First-principles data

Nb<sub>2</sub>Fe<sub>3</sub>Ni [R-3m], 120° spin configuration; AM05; electronic DOS in a window of about ±0.2 eV centered on the Fermi energy: 1.515 states/eV per atom; highest spin moment of any atom: 0.781 μB; energy referenced to the calculation started from parallel spins: 70.43 meV per Fe atom
Nb3InO9 [P6mm], on the lattice of W3InO9; DFT (PBEsol); electronic DOS in a window of about ±0.4 eV centered on the Fermi energy: 0.467 states/eV per atom
Au<sub>2</sub>NiSn [P4/mmm]; AM05+SOC; electronic DOS in a window of about ±0.2 eV centered on the Fermi energy: 0.614 states/eV per atom
Mn4BC [P4/mbm]; DFT (PBEsol); formation energy per atom: -0.24 eV atom⁻¹
Ni2BiSbO8 [Immm], on the lattice of Fe2BiSbO8; mBEEF; total magnetic moment per atom: 0.00 μB/atom
Bi<sub>2</sub>Si<sub>3</sub>O<sub>9</sub> [P6<sub>3</sub>/m], -1.5% (10-10) biaxial strain; B3PW91; calculated lowest direct bandgap: 5.327 eV
Ti<sub>2</sub>P<sub>2</sub>O<sub>9</sub> [P2<sub>1</sub>/c], uniaxial strain ∥ [010]: +1.6%, transverse dimensions constant; DFT-LDA (remark: doubtful); conduction-band effective mass: 4.81 m0
ditantalum boride [I4/mcm], +4.5% (001) biaxial strain; DFT-LDA; calculated E<sub>g</sub>: 0.00 eV; vs measured: unstrained Ta2B (C16 (Al2Cu type), I4/mcm): band gap 0 eV (a metal, no gap)
CaZn<sub>2</sub>O<sub>3</sub> [I-4m2]; r2SCAN meta-GGA (remark: doubtful); m<sub>h</sub>* (harmonic average over directions): 2.014 m0
Co<sub>8</sub>P<sub>8</sub>Te<sub>5</sub>Se<sub>3</sub> [P1], -2% (001) biaxial strain; evGW0@r²SCAN; calculated lowest direct bandgap: 1.262 eV
UNi<sub>4</sub>Al [F-43m], +1% (001) biaxial strain; MACE-MPA-0 (machine-learned potential); elastic strain energy: 1.449 meV atom⁻¹; mean in-plane stress (negative in compression): 1.674 GPa
K<sub>3</sub>Cl<sub>2</sub>Br [P-3m1]; PBEsol+D3; conduction-band effective mass: 0.42 m0
Mg<sub>2</sub>LuWO<sub>6</sub> [R3]; vdW-DF-cx; electronic DOS in a window of about ±0.2 eV centered on the Fermi energy: 0.774 states/eV per atom
TiRh2Al5 [Cm]; HSE06 hybrid DFT; volume: 14.8 A^3/atom
Y<sub>3</sub>CoO [P4/mbm]; r2SCAN meta-GGA; volume: 19.6 A^3/atom
Ru<sub>6</sub>CoCu [Pm-3]; MACE-MPA-0 (machine-learned potential) (remark: without LO-TO splitting); highest Γ-point phonon frequency: 310 cm-1
RbIF [I4/mmm]; DFT (PBEsol); formation energy per atom: -1.87 eV atom⁻¹
Hf<sub>3</sub>Zr<sub>3</sub>Ge<sub>2</sub>Si [P-62m]; PET-OMat-S (machine-learned potential) (remark: without LO-TO splitting); highest Γ-point phonon frequency: 411 cm-1
SnGe<sub>3</sub>Se<sub>3</sub>Te [Pm]; DFT-LDA; conduction-band effective mass: 0.41 m0
TlGaSSe [P3m1], ε_[1-100] = +0.75%, uniaxial; HSE06+D3; mean lateral strain ε<sub>lat</sub>: -0.266 %
MnFe<sub>8</sub>Co<sub>3</sub>Pd<sub>4</sub> [P4mm]; HSE12s (remark: doubtful: it relaxed to a cell whose proportions differ from the given one's by over 8%); total magnetic moment per atom: 2.42 μB/atom
Sr<sub>2</sub>ZrSnO<sub>6</sub> [C2/m], lattice fixed to that of Sr<sub>2</sub>ZrTiO<sub>6</sub>; HSE06 hybrid DFT; calculated E<sub>g</sub>: 6.26 eV
Sr<sub>3</sub>TiGeO<sub>7</sub> [I4mm]; DFT (PBEsol); volume: 12.4 A^3/atom
V<sub>2</sub>Ir [I4/mmm]; PET-OMat-S (machine-learned potential); volume: 13.7 A^3/atom
Cs<sub>2</sub>KRbSe<sub>6</sub> [Cm]; MS0; calculated E<sub>g</sub>: 1.37 eV
C7H6FN3O4S2 [P1], +2.4% biaxial strain in the (001) plane; PBEsol+D3(BJ); calculated E<sub>g</sub>: 3.49 eV
AuCu [Pm-3m], +2.4% (001) biaxial strain, out-of-plane dimension fixed; HSE06 hybrid DFT; calculated E<sub>g</sub>: 0.00 eV
HfZr<sub>2</sub>Pt<sub>4</sub>Ge<sub>4</sub> [Immm], at p = 2 GPa; DFT (PBEsol) (remark: doubtful: the average over energy may be far from the value at the Fermi level itself, and can even change the other way); electronic DOS in a window of about ±0.4 eV centered on the Fermi energy: 0.350 states/eV per atom
Sc<sub>3</sub>S<sub>2</sub> [R-3m]; PET-OMAD-S (machine-learned potential) (remark: without LO-TO splitting); highest Γ-point phonon frequency: 340 cm-1
Na<sub>2</sub>TlInBr<sub>4</sub> [Imma]; DFT-LDA (remark: doubtful: it includes the strain energy of another functional's geometry); formation energy per atom: -1.37 eV atom⁻¹
Ti<sub>5</sub>Al<sub>11</sub> [P4mm], ε_[110] = +1.2%, uniaxial; optB88-vdW; electronic DOS in a window of about ±0.4 eV centered on the Fermi energy: 0.478 states/eV per atom
Y<sub>5</sub>Si<sub>2</sub>O<sub>12</sub> [C2/m]; DFT (PBEsol); electronic DOS in a window of about ±0.4 eV centered on the Fermi energy: 0.528 states/eV per atom